crystal, symmetry, case, theory, remark, result
"La2O3(0001) (hexagonal, hydroxylated, 10.0 OH/nm²)", -, "surface O atom (bonded to O and 5 La; 3.4 Å below the adsorbate-free surface's top heavy atom) beside reacted Cl2 (split into 2 × Cl (on La)), coverage 0.83 per nm²", HSE06 ΔSCF on r2SCAN+rVV10 geometries, "its lab check passed, but had no case like this; one of several forms of this termination; the surface is metastable, as it has a lower form; the substrate's O line converged slowly; other products may be lower; a little less sure, as it converged slowly", oxygen 1s core-electron binding energy shift (ΔCEBE) from the same level in the substrate 2.95 eV
HfZrO4, Pc, "Ta on Hf's site next to interstitial O, polar orthorhombic phase, Hf and Zr in alternate (001) planes, charge +1, on the O site with 2 Zr at 2.04 to 2.16 Å and 1 Hf at 2.13 Å, atom: O with 1 O at 1.45 Å, 2 Zr at 2.10 to 2.14 Å and 1 Hf at 2.70 Å, part of the defect", HSE06 ΔSCF on r2SCAN geometries, such values missed their lab check, O 1s core-level binding energy shift relative to the average over O sites in the perfect crystal 2.54 eV
bixbyite In2O3(001) capped with amorphous Al2O3, -, O atom (bonded to 4 Al at 1.85 to 2.11 Å; 4.6 Å from the defect's centre; 5.1 Å into the amorphous Al2O3 from the interface) at an O vacancy (charge 0; 1.9 Å into the amorphous Al2O3 from the interface) in a stack, PBEsol ΔSCF on HSE06 geometries, atoms' shifts narrowly missed their lab check; one small model of the interface; includes this model's interface dipole, core-level O 1s binding-energy shift (relative to the mean line inside the bixbyite In2O3 without the defect) 1.59 eV; initial-state part of the O 1s shift (relative to the mean line inside the bixbyite In2O3 without the defect) 0.39 eV; final-state (screening) part of the O 1s shift (relative to the mean line inside the bixbyite In2O3 without the defect) 1.20 eV
nitrided SiO2/4H-SiC (polar faces), -, O atom (bonded to 2 Si at 1.63 to 1.64 Å with an angle of 127°; 2.4 Å from the defect's centre; 2.3 Å into the amorphous SiO2 from the interface at the C face (000-1) of 4H-SiC) at an O vacancy (charge 0; 1.5 Å into the amorphous SiO2 from the interface at the C face (000-1) of 4H-SiC) in a stack, HSE06 ΔSCF, atoms' shifts narrowly missed their lab check; one small model of the interface, O 1s core-level shift relative to the same atom in the defect-free structure -0.20 eV
a-In-Zn-O (cation ratio In:Zn = 1:1), -, "O atom (of a hydroxyl; neighbours Zn at 1.90 Å (which has 4 O), Zn at 2.03 Å (4 O), In at 2.35 Å (5 O); H at 1.002 Å; 1.0 Å from the defect) at interstitial H (charge +1; as a hydroxyl; nearest metals Zn at 2.5 Å, Zn at 2.5 Å, In at 2.7 Å, In at 3.0 Å and In at 3.0 Å)", HSE06 ΔSCF on r2SCAN geometries, "a learned potential made the glass; without the cell's charged background, about 0.2 eV higher per unit of positive charge", O 1s core-level shift (CLS) from the mean O binding energy in the pristine film 1.84 eV
bare Cu(111), -, "O atom (bonded to 3 Cu of the surface) of the adsorbed product of the step OH* → O* + H* (earlier: OH is adsorbed alone), coverage 1.14 per nm²", RPBE ΔSCF on r2SCAN+rVV10 geometries, not checked against measurements; the product may have lower forms, O 1s BE shift from O with 2 bonded H neighbors in H2O vapor (WF of the adsorbate-free surface added) -6.50 eV
HfO2/SiO2/Si(001), -, O atom (bonded to 3 Hf at 2.01 to 2.11 Å; 2.5 Å from the defect's centre; 4.5 Å into the amorphous HfO2 from the SiO2/HfO2 interface nearest the channel's upper face) at an O vacancy (charge 0; 3.5 Å into the amorphous HfO2 from the SiO2/HfO2 interface nearest the channel's upper face) in a stack, PBEsol ΔSCF on HSE06 geometries, atoms' shifts narrowly missed their lab check; one small model of the interface; a final state kept from drawing electrons into an empty level; includes this model's interface dipole, "O 1s binding energy shift with respect to the average peak position within the amorphous SiO2 on top of the channel without the defect -1.45 eV; initial-state contribution to the O 1s core-level shift, referenced to the mean line in the defect-free amorphous SiO2 on the channel's upper face -0.15 eV; screening contribution to the O 1s CLS vs. the mean line in defect-free amorphous SiO2 on the upper face of the channel -1.30 eV"
monoclinic ZrO2, P21/c, "Ca on Zr's site next to interstitial H, charge -1, atom: O with 1 H at 0.99 Å, 2 Zr at 2.11 to 2.25 Å and 1 Ca at 2.31 Å, 1.0 Å from the defect", HSE06 ΔSCF on r2SCAN geometries, such values missed their lab check, O 1s core-level shift relative to the same site in the perfect crystal 1.41 eV; O 1s core-level binding energy shift relative to the average over O sites in the perfect crystal 1.16 eV
amorphous In3GaZn2O8 capped with amorphous HfO2, -, O atom (bonded to 4 Hf at 2.10 to 2.17 Å; 3.4 Å from the defect's centre; 5.7 Å into the amorphous HfO2 from the interface) at interstitial H (charge +1; 5.6 Å into the amorphous HfO2 from the interface) in a stack, r2SCAN ΔSCF on HSE06 geometries, atoms' shifts narrowly missed their lab check; one small model of the interface, O 1s binding energy shift relative to the average inside the defect-free amorphous HfO2 0.60 eV
non-crystalline In–Ga–Zn oxide with [In]:[Ga]:[Zn] = 1:4:1, -, "O atom (neighbours Ga at 1.91 Å (which has 4 O), Ga at 1.94 Å (5 O), Ga at 2.04 Å (5 O), In at 2.51 Å (6 O); 2.64 Å from the defect) at an O vacancy holding one H (charge +1; as H on metal; the missing O was bonded to 2 Ga; nearest metals Ga at 1.8 Å, Ga at 2.4 Å, Zn at 2.7 Å, Ga at 2.9 Å and Zn at 3.0 Å)", r2SCAN ΔSCF, "not checked against measurements; a learned potential made the glass; without the cell's charged background, about 0.2 eV higher per unit of positive charge", O 1s core-level shift (CLS) from the mean O binding energy in the pristine film 0.78 eV
m-HfO2(001) on a-SiO2, -, O atom (bonded to 3 Hf at 2.05 to 2.12 Å; 0.3 Å from the defect's centre; 3.1 Å into the monoclinic HfO2 from the interface) at an O vacancy (charge +2; 3.4 Å into the monoclinic HfO2 from the interface) in a stack, PBEsol ΔSCF on HSE06 geometries, atoms' shifts narrowly missed their lab check; one small model of the interface; atoms move off their sites; the defect has rebonded away from its first site, "O 1s core-electron binding energy (CEBE) minus its mean inside the monoclinic HfO2 without the defect 0.56 eV; O 1s core-level shift in the initial-state approximation, referenced to the average over interior sites of defect-free m-HfO2 0.56 eV; O 1s ΔBE, final-state part (ref. mean line inside defect-free m-HfO2) 0.00 eV"
amorphous InGa3Zn2O8 capped with amorphous Al2O3, -, "O atom (bonded to 1 H at 0.98 Å, 1 Ga at 1.85 Å and 1 Zn at 2.00 Å; bonded to the added H; 1.6 Å into the amorphous InGa3Zn2O8 from the interface) at a Ga vacancy with added H (charge 0; 1.5 Å into the amorphous InGa3Zn2O8 from the interface) in a stack", HSE06 ΔSCF, atoms' shifts narrowly missed their lab check; one small model of the interface; includes a wider rearrangement of the stack; atoms move off their sites, O 1s binding energy shift relative to the average inside the defect-free amorphous InGa3Zn2O8 1.82 eV
Si(110)–SiO2 interface, -, O atom (bonded to 2 Si at 1.61 to 1.62 Å with an angle of 141°; 2.0 Å from the defect's centre; 1.8 Å into the amorphous SiO2 from the interface) at a Si dangling bond (backed by two O and one Si) with added F (charge 0; 1.7 Å into the amorphous SiO2 from the interface) in a stack, r2SCAN ΔSCF on HSE06 geometries, atoms' shifts narrowly missed their lab check; one small model of the interface, O 1s core-level shift relative to the same atom in the defect-free structure 0.20 eV
non-crystalline In–Ga–Zn oxide with [In]:[Ga]:[Zn] = 3:1:1, -, "O atom (neighbours Ga at 1.89 Å (which has 4 O), Zn at 2.08 Å (4 O), In at 2.15 Å (5 O), In at 2.18 Å (6 O); 2.64 Å from the defect) at an O vacancy holding one H (charge +1; as H on metal; the missing O was bonded to 2 In and 2 Zn; nearest metals Zn at 1.7 Å, Zn at 1.8 Å, In at 2.5 Å, In at 2.7 Å and Zn at 3.6 Å)", r2SCAN ΔSCF, "not checked against measurements; a learned potential made the glass; without the cell's charged background, about 0.2 eV higher per unit of positive charge", O 1s core-level shift (CLS) from the mean O binding energy in the pristine film 0.66 eV
"fluorinated anatase TiO2(101), with 5.2 terminal F and 5.2 bridging F per nm²", -, "O atom (bonded to H and C; donating an H bond to F) of intact adsorbed HCOOH, coverage 0.86 per nm²", r2SCAN ΔSCF on r2SCAN+rVV10 geometries, not checked against measurements, "ΔE_B(O 1s) referenced to gas-phase HCOOH (O bonded to H and C) 0.16 eV; initial-state part of the O 1s BE shift, referenced to O bonded to H and C in gaseous HCOOH 1.85 eV; final-state (screening) part of the O 1s shift relative to O bonded to H and C in gaseous HCOOH -1.69 eV"
amorphous In-Ga-Zn oxide (In:Ga:Zn = 1:2:1), -, "O atom (neighbours Ga at 1.81 Å (which has 4 O), Ga at 1.86 Å (4 O), In at 2.21 Å (4 O); 2.58 Å from the defect) at an O vacancy holding two H (charge 0; as two H on metals; the missing O was bonded to 1 In, 1 Ga and 1 Zn; nearest metals Zn at 1.8 Å, Ga at 2.1 Å, In at 2.6 Å, Ga at 3.1 Å and Ga at 3.2 Å)", r2SCAN ΔSCF, not checked against measurements; a learned potential made the glass, O 1s core-level shift (CLS) from the mean O binding energy in the pristine film 0.08 eV